Compound, Space group, Case, Functional, Remark, Result
BaSnHf2O6, Amm2, +0.5% uniaxial strain along [100], GGA-PBE, -, E(ε) − E(0) 0.260 meV per atom; uniaxial tensile stress (negative in compression) 1.211 GPa
Mo3WS5Se3, #6, under uniaxial strain of +1% in the [010] direction, GFN1-xTB (tight binding), doubtful: it relaxed to a cell whose proportions differ from the given one's by over 8%, E(ε) − E(0) 0.810 meV per atom; uniaxial tensile stress (negative in compression) 1.393 GPa
Li6SiWTe8, P-42m, -0.8% biaxial strain in the (001) plane, PET-MAD-S 1.6 (machine-learned potential), -, E(ε) − E(0) 0.248 meV per atom; direction-averaged in-plane stress σip (positive for tension) -0.137 GPa
Pb3Ag, #139, "+1.5% (100) biaxial strain, out-of-plane dimension fixed", EAM (force field), -, E(ε) − E(0) 3.990 meV per atom; direction-averaged in-plane stress σip (positive for tension) 1.540 GPa
Pd2Ni2GeSi3, Pm, -0.75% uniaxial strain along [001], MACE-MPA-0 (machine-learned potential), -, E(ε) − E(0) 0.300 meV per atom; uniaxial tensile stress (negative in compression) -0.930 GPa
W4S7Se, #156, "biaxial ε∥ = -1%, (0001) plane", PET-MAD-S 1.6+D3(BJ) (machine-learned potential), -, E(ε) − E(0) 3.670 meV per atom; direction-averaged in-plane stress σip (positive for tension) -3.227 GPa
Ti3Nb5N8, #10, "uniaxially strained by -3% along [010], zero transverse strain", GGA-PBEsol, -, E(ε) − E(0) 15.91 meV per atom; uniaxial tensile stress (negative in compression) -17.08 GPa
HgCd2Te3, #21, "biaxial ε∥ = +2%, (001) plane", GGA-PBE, -, E(ε) − E(0) 2.863 meV per atom; direction-averaged in-plane stress σip (positive for tension) 0.667 GPa
B7N6P, I-4m2, +2.25% biaxial strain in the (001) plane, PET-OMAD-S (machine-learned potential), -, E(ε) − E(0) 12.58 meV per atom; direction-averaged in-plane stress σip (positive for tension) 13.33 GPa
Mo2Se3Te, #156, under uniaxial strain of -1% in the [11-20] direction, MACE-MPA-0+D3(BJ) (machine-learned potential), -, E(ε) − E(0) 0.925 meV per atom; uniaxial tensile stress (negative in compression) -1.414 GPa
Sn2Pb2RbCsO7, #143, under uniaxial strain of +1% in the [1-100] direction, GGA-PBEsol, "doubtful: the cells may differ in a second way, such as a distortion that only some of them made, so their differences needn't come from the stated change", E(ε) − E(0) -0.645 meV per atom; uniaxial tensile stress (negative in compression) 0.540 GPa
RuMo, #187, under uniaxial strain of -1% in the [11-20] direction, MACE-MPA-0 (machine-learned potential), -, E(ε) − E(0) 1.125 meV per atom; uniaxial tensile stress (negative in compression) -2.444 GPa
GaBN2, #156, "biaxial ε∥ = -0.8%, (0001) plane", GGA-PBEsol, -, E(ε) − E(0) 1.981 meV per atom; direction-averaged in-plane stress σip (positive for tension) -4.408 GPa
cubic strontium titanium trioxide, -, under uniaxial strain of +1% in the [111] direction, rigid-ion Morse (force field), -, E(ε) − E(0) 1.125 meV per atom; uniaxial tensile stress (negative in compression) 2.982 GPa
Hf2TiS6, P-3m1, +0.8% biaxial strain in the (0001) plane, PBE+D3(BJ), -, E(ε) − E(0) 1.214 meV per atom; direction-averaged in-plane stress σip (positive for tension) 1.329 GPa
SnBi2ZnO6, #146, under uniaxial strain of +1.5% in the [11-20] direction, MACE-MPA-0 (machine-learned potential), -, E(ε) − E(0) -0.202 meV per atom; uniaxial tensile stress (negative in compression) 0.008 GPa
SiC4, #160, "+2% (0001) biaxial strain, out-of-plane dimension fixed", GFN1-xTB (tight binding), -, E(ε) − E(0) 14.39 meV per atom; direction-averaged in-plane stress σip (positive for tension) 14.49 GPa
AlIn2N3, #36, "biaxial ε∥ = +2%, (001) plane", GGA-PBE, -, E(ε) − E(0) 9.271 meV per atom; direction-averaged in-plane stress σip (positive for tension) 5.376 GPa
high quartz (silicon(IV) oxide), -, "biaxial ε∥ = -0.8%, (0001) plane", r²SCAN, -, E(ε) − E(0) 0.839 meV per atom; direction-averaged in-plane stress σip (positive for tension) -1.222 GPa
rock-salt AgCl, Fm-3m, "+3% biaxial strain in the (110) plane, other dimensions held", GFN1-xTB (tight binding), -, E(ε) − E(0) 14.82 meV per atom; direction-averaged in-plane stress σip (positive for tension) 3.362 GPa
Sn2Si2CGe3, #38, under uniaxial strain of +1.5% in the [010] direction, GFN1-xTB (tight binding), -, E(ε) − E(0) 0.397 meV per atom; uniaxial tensile stress (negative in compression) 0.781 GPa
Hg2STe, P3m1, +1% biaxial strain in the (0001) plane, GGA-PBEsol, -, E(ε) − E(0) 1.384 meV per atom; direction-averaged in-plane stress σip (positive for tension) 0.750 GPa
indium(II) telluride, -, "isolated sheet, uniaxial strain of +1% in the sheet plane, transverse to the shortest primitive vector", SevenNet-0 (machine-learned potential), -, E(ε) − E(0) 0.362 meV per atom; uniaxial stress as force per unit width (positive for tension) 0.272 N/m
Si2CGe, P3m1, -3% biaxial strain in the (0001) plane, PET-OMAD-S (machine-learned potential), -, E(ε) − E(0) 10.99 meV per atom; direction-averaged in-plane stress σip (positive for tension) -1.803 GPa